First-principles data

crystal  space group  method  mean plasma frequency [eV]
tetragonal ThRu2Si2  I4/mmm  r2SCAN, from the Fermi surface  4.50